First-principles data

PtNi3Cu2Al4 (space group P3m1)
functional: DFT-PBEsol
remark: without LO-TO splitting
highest Γ-point phonon frequency: 394 cm^-1

PtAg3 (space group P-6m2), Ga substituting for Pt, 1 in 9
functional: DFT-r2SCAN
unit cell dimension a: 2.833 Å
cell length c: 9.544 Å
mean dopant-site bond length (CN = 12): 2.850 Å
relative change in volume per atom: 0.164 %

SnPd₈As₂(100) slab (space group P1̄), 4.5 Å film
functional: r2SCAN+D3(BJ)-ATM
calculated band-gap energy: 0.00 eV

Sn₄Ge₄SeSTe₆ (space group Pm)
functional: revPBE0
remark: doubtful
onset energy of strong light absorption (abs. coeff. 10/μm): 1.406 eV
R(589 nm): 67.00 %
n at 589 nm: 8.545
extinction coefficient at 589 nm: 3.529
n at 193 nm: 1.213
extinction coefficient at 193 nm: 2.073

CuAuPt₄(110) slab (space group P4/mmm), 7.8 Å film
functional: r2SCAN+SOC
work function Φ: 5.45 eV

Bi₂Ba₄KRbO₁₀ (space group C2/m)
functional: r2SCAN+D4
formation energy: -2.09 eV atom⁻¹

InGa5Al2N8 (space group P-4m2)
functional: DFT-HSE06
unit cell dimension a: 6.401 Å
cell length c: 4.519 Å

Mg₅Sr (space group P6/mmm), Pb at the Mg position (6-fold site), 6.67% Pb
functional: DFT (LDA)
density of states within about 0.4 eV of the Fermi energy: 0.505 states/eV per atom

In₃Pt₂Y₂(001) slab (space group C2/m), 6.8 Å film
functional: HISS
calculated band-gap energy: 0.00 eV

LiFeSn2O6 (space group R3)
functional: LDA+SOC
remark: doubtful
conduction-band effective mass: 3.03 m0

CsK3In6 (space group I4mm)
functional: DFT-PBEsol
highest zone-center phonon frequency of the computed cell: 213.3 cm^-1

W₄Ge₃Si₅ (space group Amm2)
functional: DFT-PBEsol
formation energy: -0.27 eV atom⁻¹

Ti₂Al₂GeO₉ (space group C2/m)
functional: DFT-HSE06
calculated width of the largest electronic gap close to EF: 3.921 eV
calculated E_gap (HOMO-LUMO): 3.921 eV

Ca₂PbSrBa₄Se₆S₂ (space group P1)
functional: DFT-HSE06
energy of mixing ΔE_mix (reference states: Ba₂SrCaSe₃S and Ba₂PbCaSe₃S, both in space group P1): 0.457 meV/atom

ReGe₅N₆O₃ (space group P1), close pair
functional: r2SCAN+rVV10
remark: doubtful: it includes the strain energy of another functional's geometry
pair interaction energy E_int (negative values indicate attraction): -1.210 eV

BaSbAs₂ (space group C2/m)
functional: MACE-MPA-0 (machine-learned potential)
V/N: 31.0 Å³/atom